Compound & Symmetry & Theory & net magnetization [μB/atom] \\
\hline
CdGaAsO & No. 3 & r²SCAN+rVV10 & 0.00 \\